Q: What does MACE-MPA-0 (machine-learned potential) give for VSnSe4 (P2/m, monoclinic) (remark: doubtful: it includes the strain energy of another functional's geometry)?
A: The formation energy referenced to the P-3m1 phases of SnSe2 and VSe2 is 67.63 meV atom⁻¹.